Relaxed structures from a DFT study of these cases:
- an O vacancy with added S near the interface of amorphous HfO2 on amorphous InGaZnO4
- an O vacancy near the interface of amorphous HfO2 on amorphous InGaZnO4

They can include metastable forms and reference structures, such as a clean host or a free molecule. Learned potentials proposed many of the starting structures, and made any amorphous part.

A periodic cell (Ga20Hf40In20O159SZn20, charge +3, net moment 1 μB), relaxed in HSE06:
260
Lattice="11 0 0 0 11 0 0 0 26.3517" pbc="T T T"
O 7.827 1.04 0.066
O 5.939 8.435 0.1
In 1.619 9.328 0.262
O 5.124 0.102 0.51
O 4.259 5.771 0.465
O 3.336 8.301 0.723
Ga 0.802 4.316 0.774
O 10.281 5.567 0.844
In 9.435 2.155 0.954
Zn 5.2 2.034 1.072
O 0.123 7.973 1.118
O 7.594 9.761 1.519
Zn 6.949 7.553 1.586
O 7.141 5.454 1.68
In 4.784 9.572 1.853
In 9.653 9.575 1.908
O 0.7 10.302 1.889
In 1.846 1.043 1.989
O 1.774 5.394 1.994
Zn 7.223 0.57 2.1
O 0.757 2.863 2.066
O 3.619 2.149 2.257
Ga 8.944 5.513 2.266
In 3.57 6.621 2.295
O 8.759 7.465 2.306
O 6.606 2.419 2.394
Ga 0.598 6.798 2.47
O 9.216 0.843 2.667
O 9.196 3.661 2.671
Zn 6.141 4.228 2.834
O 5.319 7.754 2.781
Zn 2.892 3.774 2.936
O 3.174 10.444 2.87
O 1.923 7.833 3.162
O 5.833 10.843 3.435
O 4.47 4.888 3.458
O 10.421 5.934 3.627
Ga 1.595 9.622 3.616
Zn 4.212 0.927 3.759
In 0.08 3.878 3.837
Zn 8.104 2.459 3.876
O 10.287 9.307 3.956
O 1.216 0.598 4.142
O 7.669 5.974 4.507
In 9.104 7.609 4.526
In 10.191 0.388 4.63
O 1.976 4.048 4.633
In 5.8 7.173 4.729
Ga 6.834 10.369 4.876
O 3.686 6.845 4.95
O 7.275 8.637 4.996
O 6.773 3.244 5.102
O 10.23 2.632 5.226
O 8.181 0.653 5.262
O 3.747 1.686 5.456
O 2.068 9.431 5.473
In 3.652 4.839 5.555
Ga 7.275 4.812 5.881
In 2.039 0.6 6.139
Zn 5.442 2.133 6.121
Ga 3.022 8.019 6.155
O 5.659 5.625 6.296
O 6.015 0.061 6.388
O 9.943 7.511 6.454
O 10.979 10.751 6.529
Zn 0.411 8.803 6.744
O 4.765 8.461 6.755
Ga 10.677 3.042 6.964
Ga 7.777 0.952 7.111
O 0.111 4.756 7.443
O 8.368 4.889 7.373
O 1.842 7.437 7.421
Ga 9.801 6.084 7.548
Ga 4.918 10.116 7.522
O 3.348 4.504 7.585
O 1.028 1.913 7.669
Zn 5.606 6.962 7.72
O 6.502 2.202 7.759
O 9.23 2.155 7.78
O 3.195 10.725 7.764
Zn 1.79 5.605 8.071
O 8.511 10.614 8.155
In 10.447 0.415 8.468
O 7.256 7.25 8.688
In 7.852 3.451 8.905
O 0.674 9.608 8.894
O 5.816 10.333 9.096
Zn 2.052 2.283 9.231
Ga 4.27 4.507 9.254
O 4.599 6.425 9.28
O 10.304 6.701 9.285
In 7.651 9.143 9.263
Ga 2.456 10.022 9.317
Zn 5.6 1.357 9.449
O 3.972 2.652 9.578
O 6.174 4.44 9.987
Ga 10.966 8.331 10.024
O 2.498 5.39 10.111
O 3.704 8.909 10.077
O 7.282 1.932 10.306
O 2.276 0.503 10.374
O 10.182 0.953 10.466
O 9.153 3.963 10.505
In 6.42 6.531 10.521
Ga 3.257 7.122 10.529
O 9.363 9.029 10.635
Ga 9.74 5.678 10.709
O 1.22 2.818 10.972
O 1.458 7.882 11.023
O 6.634 8.71 11.135
Ga 5.067 9.794 11.104
O 5.212 0.621 11.328
In 8.395 0.586 11.354
Zn 0.74 0.542 11.569
In 3.567 1.785 11.589
Ga 1.836 4.419 11.61
O 8.288 6.376 11.589
Zn 6.893 3.256 11.722
O 0.116 5.26 11.86
O 4.66 6.688 11.901
O 3.607 3.848 12.066
In 10.18 3.107 12.169
In 8.617 8.4 12.547
O 0.502 9.965 12.645
O 8.206 2.153 12.849
Ga 4.572 5.129 12.85
O 4.459 9.361 12.817
Ga 1.179 8.307 12.872
O 6.28 4.467 13.108
O 8.301 10.475 13.071
O 10.986 1.538 13.244
O 10.486 7.522 13.348
O 2.915 1.078 13.426
O 2.118 6.702 13.368
Zn 5.645 8.057 13.446
Zn 7.927 5.597 13.481
O 1.393 3.984 13.55
O 7.36 7.438 13.877
O 9.661 4.494 13.954
Hf 0.272 5.755 13.978
Zn 10.473 10.697 14.032
Zn 3.472 10.329 14.089
Hf 1.58 2.189 14.418
Hf 7.732 0.995 14.568
O 4.273 5.393 14.686
O 2.089 8.856 14.7
O 5.908 2.322 14.872
Hf 3.047 7.048 15.192
O 7.594 4.98 15.434
O 4.824 8.056 15.365
Hf 5.775 4.241 15.457
O 9.23 10.876 15.508
O 0.901 0.324 15.595
O 6.312 10.985 15.611
O 1.452 5.813 15.722
O 8.653 2.285 15.783
O 0.254 2.842 15.865
O 2.953 2.549 15.952
Hf 9.489 4.082 16.089
O 9.863 6.199 16.081
O 3.816 10.595 16.063
Hf 4.765 1.431 16.35
O 7.533 8.492 16.629
Hf 5.677 9.368 16.557
Hf 1.55 9.68 16.567
Hf 10.277 1.192 16.734
Hf 7.906 6.453 16.897
O 10.942 8.444 17.001
O 5.849 5.998 17.062
O 2.544 7.809 17.115
O 5.249 3.398 17.161
Hf 1.826 3.361 17.52
Hf 0.571 6.504 17.453
O 10.942 4.327 17.619
O 8.463 4.69 17.79
Hf 9.093 9.14 17.909
O 10.394 10.704 18.049
O 5.549 1.028 18.128
O 0.953 1.741 18.266
O 9.339 2.092 18.342
O 2.361 10.241 18.273
O 2.087 5.291 18.435
S 4.94 6.072 18.387
O 5.157 9.309 18.528
O 7.841 10.54 18.598
O 3.235 2.429 18.671
O 8.395 7.313 18.659
Hf 3.294 8.423 19.079
Hf 5.222 2.935 19.241
O 10.621 6.088 19.247
Hf 9.753 3.935 19.33
Hf 2.331 0.836 19.589
O 1.358 7.923 19.562
Hf 9.431 0.597 19.739
Hf 6.11 10.812 19.793
O 9.783 9.028 19.927
O 7.002 3.083 20.059
Hf 1.421 5.887 20.354
O 3.587 6.84 20.365
O 4.819 1.277 20.509
O 0.541 4.009 20.533
Hf 9.216 6.999 20.538
O 0.419 0.258 20.558
O 8.709 5.049 20.632
O 3.051 9.865 20.581
O 9.659 2.329 20.833
O 4.329 3.888 20.83
O 7.826 0.193 20.978
Hf 0.557 9.192 21.089
O 2.296 1.945 21.349
O 5.83 9.624 21.441
O 10.992 7.124 21.635
Hf 0.404 2.309 21.872
Hf 7.516 3.804 21.871
O 7.943 7.775 21.882
O 6.276 5.431 22.036
Hf 4.285 5.65 21.952
O 2.155 5.743 22.212
Hf 4.127 2.308 22.353
Hf 3.991 9.328 22.43
Hf 7.825 9.746 22.438
O 1.941 8.686 22.542
O 9.992 9.609 22.505
O 4.054 0.249 22.895
O 6.125 2.605 22.915
O 4.786 7.439 23.047
O 8.446 5.281 23.18
O 8.681 2.758 23.324
O 3.943 4.212 23.333
O 0.543 0.825 23.437
O 0.378 3.392 23.543
Hf 7.055 6.738 23.528
Hf 1.299 6.999 23.531
O 8.418 0.032 24.024
O 7.046 8.776 24.058
O 3.164 2.038 24.306
Hf 9.647 4.239 24.4
Hf 10.319 10.434 24.404
O 10.782 6.059 24.509
O 6.05 0.334 24.587
Hf 7.221 2.014 24.616
O 3.779 9.332 24.585
O 5.678 5.833 24.823
O 2.745 6.446 24.758
O 0.496 8.642 24.894
Hf 4.067 0.293 24.992
Hf 1.161 2.002 25.038
Hf 3.944 4.343 25.326
O 8.19 6.59 25.39
Hf 4.399 7.457 25.404
O 8.15 3.601 25.681
O 5.431 3.015 25.756
Hf 7.207 10.022 25.789
O 10.734 0.739 25.91
Hf 9.97 7.272 25.912
O 9.208 9.262 25.881
O 10.69 3.248 25.996
O 2.184 3.671 26.049
O 2.306 0.41 26.19
Zn 6.945 5.064 26.157

A periodic cell (Ga20Hf40In20O159SZn20, charge +3, net moment 1 μB), relaxed in HSE06:
260
Lattice="11 0 0 0 11 0 0 0 26.3517" pbc="T T T"
O 7.816 1.048 0.065
O 5.934 8.437 0.099
In 1.615 9.334 0.26
O 5.122 0.106 0.51
O 4.255 5.771 0.45
O 3.331 8.304 0.718
Ga 0.787 4.323 0.775
O 10.271 5.574 0.843
In 9.428 2.152 0.954
Zn 5.194 2.039 1.073
O 0.118 7.977 1.118
O 7.59 9.765 1.519
Zn 6.944 7.562 1.588
O 7.136 5.462 1.674
In 4.778 9.573 1.849
In 9.648 9.576 1.912
O 0.696 10.305 1.89
In 1.841 1.047 1.989
O 1.769 5.399 1.992
Zn 7.216 0.572 2.101
O 0.753 2.869 2.066
O 3.615 2.153 2.258
Ga 8.937 5.516 2.267
In 3.567 6.622 2.28
O 8.754 7.469 2.308
O 6.6 2.423 2.394
Ga 0.596 6.804 2.472
O 9.209 0.849 2.673
O 9.191 3.666 2.672
Zn 6.137 4.233 2.821
O 5.313 7.754 2.779
Zn 2.885 3.78 2.93
O 3.172 10.448 2.866
O 1.924 7.837 3.161
O 5.831 10.843 3.439
O 4.469 4.892 3.451
O 10.42 5.937 3.627
Ga 1.6 9.624 3.617
Zn 4.21 0.93 3.758
In 0.075 3.88 3.84
Zn 8.102 2.455 3.873
O 10.282 9.306 3.958
O 1.216 0.594 4.146
O 7.671 5.964 4.504
In 9.102 7.606 4.53
In 10.193 0.385 4.636
O 1.974 4.046 4.63
In 5.797 7.161 4.723
Ga 6.832 10.362 4.877
O 3.685 6.838 4.954
O 7.269 8.627 4.995
O 6.78 3.228 5.112
O 10.233 2.627 5.228
O 8.184 0.638 5.268
O 3.749 1.682 5.461
O 2.075 9.427 5.475
In 3.652 4.831 5.553
Ga 7.28 4.802 5.881
In 2.045 0.592 6.144
Zn 5.447 2.121 6.129
Ga 3.026 8.012 6.159
O 5.662 5.615 6.292
O 6.018 0.05 6.394
O 9.943 7.504 6.457
O 10.985 10.743 6.534
Zn 0.414 8.795 6.745
O 4.767 8.452 6.762
Ga 10.682 3.033 6.967
Ga 7.784 0.938 7.116
O 0.116 4.748 7.444
O 8.372 4.878 7.373
O 1.843 7.429 7.423
Ga 9.804 6.074 7.548
Ga 4.925 10.104 7.53
O 3.352 4.494 7.583
O 1.033 1.904 7.675
Zn 5.616 6.952 7.716
O 9.237 2.144 7.784
O 6.508 2.187 7.768
O 3.204 10.718 7.772
Zn 1.795 5.595 8.071
O 8.521 10.602 8.161
In 10.457 0.405 8.474
O 7.265 7.238 8.687
In 7.859 3.438 8.91
O 0.685 9.598 8.9
O 5.828 10.315 9.103
Zn 2.052 2.274 9.24
Ga 4.277 4.494 9.251
O 4.608 6.414 9.275
O 10.313 6.689 9.286
In 7.668 9.128 9.266
Ga 2.467 10.013 9.325
Zn 5.61 1.342 9.454
O 3.976 2.639 9.58
O 6.18 4.424 9.981
Ga 10.98 8.315 10.024
O 2.509 5.377 10.111
O 3.715 8.9 10.088
O 7.296 1.91 10.311
O 2.278 0.492 10.385
O 10.195 0.936 10.475
O 9.165 3.948 10.508
In 6.43 6.514 10.516
Ga 3.271 7.109 10.526
O 9.381 9.017 10.641
Ga 9.756 5.662 10.711
O 1.223 2.812 10.981
O 1.473 7.868 11.025
O 6.659 8.697 11.141
Ga 5.089 9.777 11.107
O 5.216 0.606 11.331
In 8.41 0.562 11.364
Zn 0.745 0.51 11.583
In 3.573 1.774 11.591
Ga 1.843 4.414 11.615
O 8.299 6.364 11.585
Zn 6.9 3.22 11.729
O 0.129 5.255 11.865
O 4.675 6.678 11.894
O 3.611 3.835 12.069
In 10.195 3.086 12.168
In 8.637 8.378 12.551
O 0.528 9.944 12.677
Ga 4.581 5.12 12.839
O 4.504 9.342 12.828
O 8.214 2.123 12.855
Ga 1.197 8.279 12.876
O 6.288 4.45 13.092
O 8.332 10.45 13.088
O 10.99 1.512 13.251
O 10.501 7.504 13.347
O 2.93 1.064 13.432
O 2.133 6.676 13.38
Zn 7.948 5.567 13.456
Zn 5.684 8.044 13.477
O 1.4 3.97 13.556
O 9.674 4.468 13.938
O 7.396 7.408 13.902
Hf 0.282 5.741 13.995
Zn 3.482 10.309 14.065
Zn 10.476 10.669 14.057
Hf 1.583 2.174 14.418
Hf 7.739 0.967 14.575
O 4.294 5.377 14.678
O 2.127 8.826 14.697
O 5.926 2.29 14.834
Hf 3.074 7.024 15.21
Hf 5.794 4.214 15.427
O 7.61 4.968 15.404
O 4.863 8.015 15.387
O 0.907 0.313 15.602
O 9.235 10.845 15.553
O 6.3 10.964 15.604
O 1.479 5.802 15.742
O 8.663 2.265 15.777
O 0.258 2.842 15.857
O 2.951 2.526 15.95
O 9.893 6.196 16.022
Hf 9.485 4.069 16.077
O 3.799 10.556 16.053
Hf 4.766 1.411 16.312
O 7.517 8.51 16.616
Hf 5.655 9.362 16.581
Hf 1.617 9.683 16.55
Hf 10.294 1.195 16.748
Hf 7.938 6.487 16.822
O 10.98 8.47 16.99
O 5.255 3.335 17.107
O 5.883 5.884 17.084
O 2.614 7.811 17.146
Hf 1.823 3.392 17.503
Hf 0.568 6.514 17.451
O 10.936 4.344 17.6
O 8.469 4.722 17.756
Hf 9.097 9.184 17.877
O 5.486 0.987 18.111
O 10.381 10.737 18.09
O 0.95 1.771 18.256
O 9.336 2.122 18.334
O 2.353 10.287 18.28
O 2.071 5.312 18.43
O 5.136 9.259 18.55
O 8.492 7.33 18.576
O 7.812 10.551 18.596
O 3.211 2.493 18.691
S 5.569 5.733 18.651
Hf 3.247 8.491 19.14
Hf 5.207 2.958 19.206
O 10.625 6.088 19.247
Hf 9.751 3.966 19.319
Hf 2.323 0.888 19.596
O 1.323 7.955 19.572
Hf 9.391 0.631 19.743
Hf 6.079 10.822 19.799
O 9.753 9.06 19.93
O 6.981 3.031 20.058
Hf 1.42 5.904 20.34
O 3.581 6.869 20.33
O 4.766 1.282 20.495
O 0.524 4.027 20.539
Hf 9.208 7.023 20.507
O 0.381 0.305 20.574
O 8.659 5.075 20.583
O 3.005 9.914 20.607
O 9.616 2.373 20.836
O 4.329 3.914 20.821
O 7.792 0.205 20.984
Hf 0.517 9.228 21.1
O 2.271 1.98 21.361
O 5.797 9.639 21.448
O 10.965 7.143 21.63
Hf 7.517 3.794 21.849
Hf 0.372 2.327 21.872
Hf 4.273 5.674 21.942
O 7.926 7.786 21.86
O 6.266 5.431 22.024
O 2.151 5.771 22.2
Hf 4.115 2.331 22.341
Hf 3.966 9.349 22.449
Hf 7.804 9.75 22.437
O 1.917 8.708 22.544
O 9.97 9.621 22.512
O 4.034 0.273 22.903
O 6.115 2.615 22.907
O 4.768 7.454 23.044
O 8.453 5.285 23.144
O 8.671 2.764 23.324
O 3.93 4.233 23.32
O 0.523 0.837 23.442
O 0.359 3.406 23.548
Hf 7.057 6.733 23.508
Hf 1.283 7.015 23.523
O 8.403 0.038 24.027
O 7.039 8.772 24.055
O 3.154 2.068 24.31
Hf 9.626 4.257 24.402
Hf 10.303 10.445 24.412
O 10.778 6.068 24.509
O 6.04 0.338 24.582
Hf 7.21 2.021 24.61
O 3.773 9.351 24.59
O 5.673 5.841 24.808
O 2.73 6.468 24.753
O 0.483 8.653 24.896
Hf 4.059 0.319 24.994
Hf 1.145 2.016 25.036
Hf 3.93 4.34 25.313
O 8.196 6.574 25.367
Hf 4.394 7.46 25.391
O 5.413 3.01 25.749
O 8.127 3.612 25.672
Hf 7.195 10.027 25.787
O 10.722 0.747 25.918
Hf 9.965 7.279 25.91
O 9.194 9.264 25.88
O 10.671 3.256 25.998
O 2.167 3.686 26.046
O 2.297 0.422 26.189
Zn 6.929 5.079 26.151

A periodic cell (Ga20Hf40In20O159SZn20, charge +2), relaxed in HSE06:
260
Lattice="11 0 0 0 11 0 0 0 26.3517" pbc="T T T"
O 7.819 1.017 0.066
O 5.944 8.398 0.09
In 1.642 9.311 0.234
O 5.156 0.048 0.464
O 4.223 5.736 0.468
O 3.339 8.283 0.731
Ga 0.838 4.301 0.767
In 9.437 2.147 0.922
O 10.308 5.55 0.852
Zn 5.236 1.978 1.049
O 0.15 7.959 1.109
O 7.583 9.734 1.534
Zn 6.966 7.504 1.555
O 7.153 5.404 1.706
In 4.807 9.543 1.837
In 9.664 9.57 1.877
O 0.724 10.286 1.861
In 1.87 1.022 1.956
O 1.785 5.375 2.002
Zn 7.253 0.548 2.111
O 0.804 2.85 2.059
O 3.65 2.117 2.226
Ga 8.96 5.491 2.267
In 3.58 6.594 2.309
O 8.779 7.441 2.28
O 6.63 2.385 2.387
Ga 0.605 6.779 2.459
O 9.252 0.811 2.627
O 9.224 3.634 2.657
O 5.341 7.724 2.766
O 3.192 10.422 2.849
Zn 2.907 3.73 2.926
Zn 6.159 4.181 2.885
O 1.927 7.81 3.164
O 5.839 10.82 3.422
O 4.473 4.849 3.456
O 10.431 5.917 3.624
Ga 1.608 9.605 3.586
Zn 4.227 0.905 3.739
In 0.103 3.863 3.82
Zn 8.135 2.449 3.876
O 10.299 9.296 3.925
O 1.23 0.589 4.11
O 7.693 5.982 4.51
In 9.128 7.603 4.513
In 10.206 0.372 4.599
O 1.99 4.023 4.625
In 5.826 7.183 4.722
O 3.708 6.836 4.913
Ga 6.851 10.37 4.859
O 7.305 8.643 4.983
O 6.771 3.275 5.051
O 8.191 0.671 5.225
O 10.235 2.621 5.203
O 3.761 1.684 5.425
O 2.075 9.42 5.443
In 3.663 4.833 5.537
Ga 7.287 4.819 5.88
In 2.048 0.596 6.1
Zn 5.451 2.146 6.096
Ga 3.037 8.011 6.114
O 5.671 5.633 6.282
O 6.024 0.079 6.353
O 9.962 7.498 6.445
O 10.988 10.737 6.493
O 4.783 8.469 6.704
Zn 0.431 8.784 6.74
Ga 10.693 3.031 6.941
Ga 7.786 0.967 7.088
O 0.121 4.745 7.419
O 8.375 4.892 7.372
O 1.871 7.411 7.382
Ga 9.818 6.077 7.548
Ga 4.921 10.126 7.48
O 1.047 1.899 7.625
O 3.356 4.486 7.556
O 6.525 2.233 7.716
Zn 5.607 6.975 7.702
O 3.189 10.709 7.71
O 9.247 2.154 7.762
Zn 1.801 5.586 8.058
O 8.512 10.605 8.097
In 10.457 0.384 8.427
O 7.25 7.287 8.665
O 0.673 9.547 8.837
In 7.875 3.451 8.903
O 5.807 10.37 9.047
Zn 2.099 2.244 9.174
Ga 4.278 4.502 9.234
O 4.595 6.405 9.239
O 10.32 6.667 9.289
In 7.633 9.182 9.255
Ga 2.449 9.992 9.261
Zn 5.593 1.368 9.438
O 4.006 2.652 9.532
O 6.195 4.461 9.994
Ga 10.973 8.308 10.019
O 3.709 8.889 10.004
O 2.478 5.384 10.086
O 2.275 0.458 10.314
O 7.274 1.941 10.279
O 10.206 0.904 10.403
O 9.138 3.951 10.544
In 6.428 6.572 10.5
Ga 3.246 7.118 10.489
O 9.371 9.025 10.601
Ga 9.736 5.672 10.736
O 1.376 2.743 10.959
O 1.46 7.865 11.034
O 6.593 8.76 11.097
Ga 5.009 9.816 11.09
O 5.165 0.637 11.3
In 8.427 0.638 11.324
Zn 0.751 0.592 11.544
In 3.512 1.797 11.571
Ga 1.823 4.392 11.595
O 8.283 6.41 11.568
Zn 6.916 3.337 11.681
O 4.648 6.726 11.833
O 0.107 5.211 11.884
O 3.62 3.873 12.031
In 10.084 3.21 12.347
In 8.65 8.435 12.521
O 0.552 9.984 12.647
O 8.175 2.2 12.82
Ga 4.602 5.164 12.766
O 4.338 9.384 12.78
Ga 1.159 8.299 12.898
O 8.318 10.523 13.028
O 6.317 4.528 13.119
O 10.97 1.57 13.217
O 10.485 7.497 13.334
O 2.885 1.075 13.421
Zn 5.593 8.142 13.403
O 2.089 6.753 13.492
O 1.365 3.965 13.555
Zn 7.905 5.733 13.566
O 7.312 7.557 13.788
O 9.542 4.564 13.957
Zn 10.474 10.731 13.985
Hf 0.323 5.729 14.088
Zn 3.391 10.315 14.147
Hf 7.731 1.063 14.546
Hf 1.579 2.173 14.451
O 4.263 5.45 14.548
O 5.888 2.362 14.848
O 2.036 8.869 14.845
Hf 3.103 7.054 15.297
O 4.806 8.187 15.316
Hf 5.708 4.314 15.397
O 9.231 10.956 15.436
O 0.896 0.347 15.61
O 7.472 5.21 15.622
O 6.4 0.036 15.66
O 8.644 2.378 15.747
O 2.967 2.587 15.946
O 0.23 2.901 15.862
O 1.712 5.623 15.858
O 10.272 6.039 15.89
Hf 9.378 4.235 16.14
O 3.906 10.681 16.077
Hf 4.805 1.498 16.37
Hf 5.65 9.454 16.553
Hf 10.244 1.244 16.7
O 7.401 8.294 16.727
Hf 1.36 9.652 16.663
O 5.195 6.002 16.829
O 10.856 8.302 17.055
O 5.332 3.445 17.16
O 2.499 7.795 17.206
Hf 0.62 6.414 17.442
Hf 7.214 6.358 17.422
Hf 1.791 3.375 17.506
O 10.84 4.252 17.724
O 8.376 4.755 17.881
Hf 9.036 8.987 17.918
O 10.401 10.61 17.9
O 5.626 1.099 18.154
O 0.932 1.741 18.264
O 9.257 1.994 18.337
O 2.33 10.237 18.271
S 5.018 6.102 18.505
O 5.137 9.408 18.532
O 3.262 2.431 18.62
O 2.018 5.219 18.59
O 7.847 10.453 18.563
O 8.202 7.347 18.874
Hf 5.25 2.994 19.229
O 10.542 6.169 19.224
Hf 3.333 8.48 19.162
Hf 9.604 3.822 19.37
Hf 2.332 0.85 19.568
Hf 9.469 0.47 19.688
O 1.473 7.844 19.722
Hf 6.138 10.844 19.786
O 9.833 9.018 19.91
O 7.065 3.184 20.039
Hf 1.198 5.768 20.39
O 0.439 0.227 20.537
O 4.861 1.339 20.518
O 0.372 3.957 20.601
Hf 9.182 7 20.624
O 2.968 9.975 20.598
O 8.755 5.037 20.739
O 9.649 2.189 20.804
O 4.36 3.963 20.824
O 4.014 7.482 20.784
O 7.866 0.169 20.934
Hf 0.618 9.181 21.096
O 2.275 1.992 21.316
O 5.869 9.686 21.472
O 10.954 7.094 21.704
Hf 0.363 2.208 21.872
Hf 7.474 3.849 21.917
Hf 4.32 5.731 21.953
O 7.931 7.792 21.952
O 6.295 5.49 22.055
O 2.218 5.849 22.101
Hf 4.118 2.31 22.33
Hf 4.016 9.223 22.363
O 9.995 9.62 22.505
Hf 7.822 9.771 22.451
O 1.933 8.692 22.581
O 4.027 0.211 22.848
O 6.114 2.606 22.923
O 4.896 7.42 23.239
O 8.687 2.76 23.293
O 3.951 4.249 23.318
O 8.402 5.272 23.276
O 0.573 0.782 23.438
O 0.39 3.349 23.526
Hf 1.289 7.002 23.527
Hf 7.04 6.767 23.618
O 8.443 0.073 24.024
O 7.121 8.802 24.103
O 3.198 2.042 24.283
Hf 9.679 4.204 24.389
Hf 10.322 10.419 24.406
O 6.063 0.309 24.544
O 10.775 6.038 24.514
Hf 7.242 1.978 24.598
O 3.773 9.292 24.564
O 2.734 6.425 24.73
Hf 4.075 0.244 24.918
O 5.705 5.754 24.888
O 0.49 8.613 24.888
Hf 1.191 1.993 25.029
Hf 3.989 4.297 25.308
Hf 4.391 7.409 25.423
O 8.171 6.614 25.477
O 5.477 2.976 25.748
O 8.204 3.545 25.695
Hf 7.193 10.016 25.811
O 10.742 0.749 25.899
Hf 9.976 7.255 25.929
O 9.231 9.277 25.916
O 10.728 3.246 25.988
O 2.215 3.643 26.042
O 2.324 0.393 26.15
Zn 6.98 4.991 26.186
